Calculated properties

GaYb (space group Pm-3m) by r2SCAN -> mean on site force constant (Yb) 73 N/m, mean on site force constant (Ga) 60 N/m